Calculated properties

a shorted capacitor of polar (Pca21) Hf0.5Zr0.5O2 (001) between RuAl(110) electrodes (8 cation planes thick, ordered alloy, CsCl-type RuAl strained to fit the film, abrupt single-domain model, polarization counted from cubic fluorite, with 1 O removed for each outermost cation at its top interface, at the bottom electrode) was studied in PBEsol with a finer k-mesh on r²SCAN+rVV10 geometries (remark: the same calculation in r2SCAN+rVV10 missed its lab check; a band edge may be pinned at the Fermi level; includes any change in the interface's bonding), where its change in the electron barrier on polarization switching (pointing away from the electrode minus toward it) equals -0.33 eV.
Within RPBE on r²SCAN+rVV10 geometries, a shorted capacitor of polar (Pca21) Hf0.5Zr0.5O2 (001) between Ti-ended TiN(111) electrodes (8 cation planes thick, ordered alloy, rock-salt TiN strained to fit the film, abrupt single-domain model, polarization counted from cubic fluorite, with Hf in place of all the outermost cations at its top interface, at the top electrode) (remark: the same calculation in r2SCAN+rVV10 missed its lab check; includes any change in the interface's bonding) is found to have a change in the electron barrier on polarization switching (pointing away from the electrode minus toward it) of -0.17 eV.
Within r²SCAN+rVV10, the Mo(110)/wz-Al0.67Sc0.33N(0001)/Mo(110) heterostructure under short-circuit conditions (8 cation planes thick, ordered alloy with zigzag chains of the rarer cation, bcc Mo strained to fit the film, abrupt single-domain model, with 1/3 N added for each outermost cation at its top interface, at the bottom electrode) (remark: this method missed its lab check; an electrode reconstructed; includes any change in the interface's bonding) is found to have a change in the electron barrier on polarization switching (pointing away from the electrode minus toward it) of -0.38 eV and an effective screening length of -0.015 Å.